Calculated properties

rev-vdW-DF2//r2SCAN+rVV10 run on otherwise H-passivated Si(001)-2×1 surface, reaction Si2H6(g) → SiH3* + SiH3* (dissociative adsorption; SiH3 goes to the As atom and SiH3 to the Si atom) at the two atoms of one dimer (bare Si and bare As), 2.36 nm² supercell (remark: r2SCAN+rVV10 missed its lab check on barriers) finished: activation energy with respect to the adsorbed reactant = 0.46 eV, relative energy of the transition state (zero = separated reactants) = 0.10 eV, Ea,rev = 0.69 eV, maximum uphill energy along the reaction pathway, from any state to any later one = 0.46 eV
RPBE//r2SCAN+rVV10 run on Ru(0001), with a quarter layer of O in hcp hollows (2×2), reaction Ru(EtCp)2 → C14H17Ru* + H* (by C-H scission, on the surface's metal atoms; Ru(EtCp)2 = bis(ethylcyclopentadienyl)ruthenium), 1.01 nm² cell (remark: not checked against measurements) finished: reaction energy with the products still adsorbed and the surface annealed, referenced to the separated reactants = 1.06 eV
ωB97M-V/SMD//B3LYP-D4 with no outer waters run on [CeCl2(H2O)7]⁺ dissolved in water, capped square antiprismatic, doublet finished: HOMO energy = -9.194 eV, lowest virtual orbital energy εL (possibly a diffuse state) = 0.299 eV, implicit solvation energy = -372.6 kJ mol⁻¹, total dipole moment (COM origin) = 5.85 D
RPBE//r2SCAN+rVV10 run on Ge(110) surface with each topmost Ge atom bonded to one H atom, etch step (*Ge)(*GeH)2GeH + H2O(g) → (*Ge)(*GeH)2Ge(OH) + H2(g) (H2O replacing H), cell area 1.36 nm² (remark: not checked against measurements) finished: adsorption energy E_ads before reaction (negative = exothermic) = 0.05 eV, ΔE_rxn with reactants and products at infinite separation = 0.11 eV, ΔE (separated reactants → adsorbed products) = 0.12 eV, desorption energy E_des of the volatile product = -0.01 eV
r2SCAN with semicore states run on InGaZnO4 in a low-density amorphous state at 5.53 g/cm³, O atom (bonded to 2 In and 2 Zn at 1.92 to 2.30 Å), quenched structure 8, no defects (remark: such values missed their lab check; a learned potential made the glass) finished: electric quadrupole coupling constant C_Q of the O-17 nucleus = 2.40 MHz
r²SCAN run on a Si dangling bond (backed by two Si and one O) near the interface of HfSiO4 on Si(001), 0.6 Å into the Si from interface 2, the lower (001) face of Si against HfSiO4, total charge 0, reaction: Si• + H2O → Si-OH + H (remark: one path at one site in one model; the bonds that change differ from those named; the released atom ends up bonded, not free; the products have a lower arrangement; only H's modes are counted; not checked against measurements) finished: ZPE correction to Ea,fwd with ordinary hydrogen (protium) = -0.163 eV, zero-point energy of the transition state minus that of the reactant state, with deuterium = -0.116 eV, zero-point energy correction to the reverse barrier for hydrogen = -0.078 eV, ZPE correction to the reverse activation energy (D) = -0.056 eV, ΔE_ZPE (reaction, H) = -0.085 eV, zero-point energy correction to the reaction energy, with deuterium = -0.060 eV
harmonic transition-state theory on rev-vdW-DF2 run on F-transfer step from adsorbed Al(CH3)F to the Rh(111) surface, Al(CH3)F* → Al(CH3)* + F* (remark: this method missed its lab check on barriers) finished: log10 k_fwd (s⁻¹) at 200 °C = -1.8, log10 k_fwd (s⁻¹) at 300 °C = 0.9, log10 k_fwd (s⁻¹) at 400 °C = 2.8, log10 of the reverse reaction rate per site in s⁻¹ at unit coverages and 300 °C = 12.1
PBEsol ΔSCF on r2SCAN+rVV10 geometries run on clean m-ZrO2(-111), surface Zr atom (bonded to 6 O, and to O of the adsorbate; 1.0 Å below the adsorbate-free surface's top heavy atom; one of 2 alike) beside intact adsorbed acetylacetone (enol), adsorption density 0.75 nm⁻² (remark: its lab check passed, but had no case like this; its calibration, in a metal, may not carry over; at best metastable, as a reacted form is lower; less sure for a transition metal in a compound) finished: zirconium 3d5/2 ionisation energy referred to the adsorbate-free surface's vacuum level after calibration against a single measured line = 186.46 eV
transition-state theory on ωB97M-V//r2SCAN+rVV10 run on amorphous SiO2 with 4.1 OH per nm², reaction O-H* + Hf(NO3)4 → O-Hf(NO3)3* + HNO3, 1.45 nm² cell, gas at 10 Pa (remark: r2SCAN+rVV10 missed its lab check on sticking probabilities; one patch of a glass that a learned potential made; the slab has a lower form) finished: log10(net TOF / s⁻¹) at 150 °C, without competing reactions = 1.8, log10(net TOF / s⁻¹) at 250 °C, without competing reactions = 2.0, log10(net TOF / s⁻¹) at 350 °C, without competing reactions = 1.3, log10(net TOF / s⁻¹) at 450 °C, without competing reactions = 0.9
r2SCAN-D4//ωB97X-D3(BJ) run on gas-phase dissociative ionization e⁻ + SnCl2(NMe2) → SnCl2 + NMe2⁺ + 2 e⁻ (remark: not checked against measurements; a ground state's spin is unsure; the ion is taken intact, though it has a lower isomer) finished: thermochemical threshold at 0 K = 9.70 eV
HSE06 (relaxed in HSE06) run on an interstitial O2 molecule in amorphous In-Ga-Zn oxide (In:Ga:Zn = 3:1:2), at a site beside a void where it rests at charge 0 as a triplet O2 molecule, with O bonded to no metal, and O bonded to no metal (remark: a learned potential made the glass; not checked against measurements, and a related check on crystals missed; one site in one model; includes a lasting rearrangement of the glass) finished: (0/-2) defect level below the bottom of the conduction band = 0.28 eV, (-1/-2) defect level below the bottom of the conduction band = 0.62 eV
r2SCAN + T-matrix and Boltzmann transport run on monoclinic Ga2O3, vacant O lattice site, fourfold O site, charge +2, no free-carrier scattering, 1e20 defects/cm³, axes b < c < a (remark: this method missed its lab check on dopants that give free carriers; the defect's scattering is probably a little low; a lower structure may have been missed; this charge state may not be the stable one) finished: lattice thermal conductivity κ_lat in the [100] direction at 300 K = 11.8 W/(m K), phonon thermal conductivity in the b direction at 300 K = 18.3 W/(m K), lattice thermal conductivity κL along c* at 300 K = 15.4 W/(m K)